w-GaN:Sc with Sc at 41.7% of cation sites, (0001) film at -3% biaxial strain, one quasi-random Ga28Sc20N48 cell, lowest unconstrained path found for polarization reversal in 48 formula units by DFT (PBEsol) (remark: not checked against measurements) → switching barrier 78.2 meV per formula unit
a-Al₂O₃ (7.2 OH/nm²), reaction [C5HF6O2]* + MoCl5 → Cl* + [C5HF6O2]MoCl4* at a full inhibitor layer of hexafluoroacetylacetone (enol) (bound by Hhfac + OH* → C5HO2F6* + H2O; 2.7 per nm²), 1.11 nm² cell, gas at 10 Pa by transition-state theory on rev-vdW-DF2//r2SCAN+rVV10 (remark: not checked against measurements; from a constrained structure, not a true saddle; one patch of a glass that a learned potential made; the final products' energy is unknown; the slab has a lower form; with estimated vibrations) → log10 of the net rate per site in s⁻¹, ignoring competing reactions (250 °C) -34.8, log10 of the net rate per site in s⁻¹, ignoring competing reactions (400 °C) -27.6, log10 of the net rate per site in s⁻¹, ignoring competing reactions (550 °C) -23.0
Mo((CH3)3CN)2 adsorbed on Mo(111) by r2SCAN+rVV10//rev-vdW-DF2 (remark: the same calculation in rev-vdW-DF2 missed its lab check) → formation energy (against Mo(s), CH4(g), NH3(g) and H2(g)) 2.38 eV
bare Pt(111), reaction MoOF4 → MoOF3* + F*, 1.07 nm² cell, gas at 10 Pa by transition-state theory on rev-vdW-DF2//r2SCAN+rVV10 (remark: this method missed its lab check on sticking probabilities; its electronic state is in doubt; the product can fall back, so it assumes a further step that takes 1 s; the product is barely a minimum) → log10 of the net rate per site in s⁻¹, ignoring competing reactions (150 °C) -18.6, log10 of the net rate per site in s⁻¹, ignoring competing reactions (250 °C) -17.3, log10 of the net rate per site in s⁻¹, ignoring competing reactions (350 °C) -16.4, log10 of the net rate per site in s⁻¹, ignoring competing reactions (450 °C) -15.8
gaseous Mo(NH2)5 by PBE0-D3(BJ) → dipole moment 0.53 D, HOMO energy -6.22 eV, computed HOMO-LUMO gap 4.46 eV, zero-point energy 333.5 kJ/mol, standard entropy at 298 K 417 J/(mol K), harmonic wavenumber of the strongest infrared band 696 cm-1
amorphous Ga-Zn-O with Ga:Zn = 2:1, O atom (bonded to 2 Ga and 1 Zn at 1.81 to 2.05 Å), defect-free, quenched sample 2 by r2SCAN meta-GGA (remark: such values missed their lab check; a learned potential made the glass) → quadrupole coupling C_Q of ¹⁷O -5.07 MHz, field-gradient asymmetry η 0.71
HfO2 on Si(001), O atom (bonded to 3 Hf at 2.04 to 2.12 Å; 2.7 Å from the defect's centre; 5.1 Å into the amorphous HfO2 from the interface) at an O vacancy (charge +2; 4.2 Å into the amorphous HfO2 from the interface) in a stack by r2SCAN ΔSCF on HSE06 geometries (remark: atoms' shifts narrowly missed their lab check; one small model of the interface; includes a wider rearrangement of the stack; atoms move off their sites; the defect has rebonded away from its first site; not converged with the cell's size) → core-level O 1s binding-energy shift (relative to the mean line inside the amorphous HfO2 without the defect) 0.73 eV
amorphous hydrogenated silicon carbide (a-SiC:H) containing 42 at.% hydrogen (Si₄₀C₄₄H₆₀ model), one NH3 molecule, at one cell's bottleneck, centred 1.63 Å from the nearest atom of the undisturbed glass, closest contact H to H 1.65 Å by r2SCAN+rVV10 (remark: the glass is a bond-switching model; a lower path may be missing) → length of the hop over the barrier 3.8 Å, largest net move of an atom of the glass in the hop over the barrier 2.2 Å, barrier of that single hop from its shallower side (at coarser settings) 0.27 eV, barrier of that single hop from its deeper side (at coarser settings) 1.14 eV